DFT results

crystal & space group & system & functional & remark & γ_surf [J/m2] & expt. \\
\hline
hexagonal copper metasilicate & P-62m & (11-20) face & r2SCAN+U+rVV10 & - & 0.3 & - \\
Cu4Mg4NiO9 & C2/m & (80-1) surface & r2SCAN & - & 0.7 & - \\
Li3La2As3 & P63/mcm & (10-12) surface & r2SCAN+rVV10 & - & 0.9 & - \\
orthorhombic NbMoN₃ & Cmcm & (023) face & r2SCAN & - & 1.3 & - \\
Ba2PbO2(SO4) & Cmc21 & (130) surface & r2SCAN & perhaps lowered by a distortion & 0.4 & - \\
Os4ZnAl6Si & P2 & (001) surface & r2SCAN & may be polar & 2.1 & - \\
SiC & R3m & (01-12) surface & r2SCAN & may be polar & 3.5 & SiC (hexagonal, P63mc): mean surface energy = 3 J/m² \\
tetragonal Nb₁₀ZnAl₄ & I4/m & (310) face & r2SCAN & - & 2.1 & - \\